cubic ScZr$_3$O [#221] / r²SCAN / D(E) averaged from about 0.2 eV below to about 0.2 eV above E$_F$: 0.976 states/eV per atom / free-carrier plasma energy averaged over all directions: 4.171 eV / direction-averaged ρλ: 10.25 10⁻¹⁶ Ω m²